Calculated properties

Compound  Symmetry  Case  Functional  Remark  Result
Nb3Pt2  P63/mmc  -  PBEsol  -  DOS within ~0.2 eV of EF 0.918 states/eV per atom; elastic stiffness constant C11 188.2 GPa; elastic stiffness constant C12 188.5 GPa; elastic stiffness constant C13 170.9 GPa; elastic stiffness constant C33 300.4 GPa; elastic stiffness constant C44 80.43 GPa
Ni3Te4  R-3m  -  PBEsol  -  E_form -0.14 eV per atom
Ag2HgGeSe3Te  Cm  -  PET-OMat-S (machine-learned potential)  -  mean atomic volume 28.9 Å³ per atom
Se  Cmcm  -  HLE17  -  median photon energy hν for optical transitions 2.681 eV
Ta6S  P-1  -  r2SCAN  -  Debye temperature from elastic constants 297.8 K
HfPdCu  I4mm  -1.5% biaxial strain in the (110) plane, other dimensions held  HSE06  -  calculated bandgap energy 0.00 eV
SiSb4Se7  P-3m1  -  LDA  doubtful: the k-points may have missed a band edge, or a crossing of bands  calculated bandgap energy 0.23 eV
ZnInSbSe  R3m  -  SevenNet-l3i5 (machine-learned potential)  -  E_form -0.34 eV per atom